Within r²SCAN, a (110)-oriented surface of In3PdSc4 (P4/mmm, No. 123) (film thickness 4.6 Å) is found to have an average DOS within approximately ±0.2 eV of the Fermi level of 0.955 states/eV per atom.
Within PBEsol, Mo2Nb3HfN6 (P3m1, No. 156) is found to have an average DOS within approximately ±0.4 eV of the Fermi level of 0.381 states/eV per atom, a Hill shear modulus of 166.0 GPa, an aggregate Young's modulus Y (VRH) of 427.5 GPa, a C11 of 590.3 GPa, a C12 of 211.6 GPa and a C13 of 203.7 GPa.
Within PET-OMat-S (machine-learned potential), NiMoTiHf (P4mm, No. 99) is found to have a bulk elastic modulus of 154 GPa.
Within PBEsol, the (100) surface of LuHOSe (P21/m) (15.2 Å film) is found to have a surface energy of 0.52 J/m^2.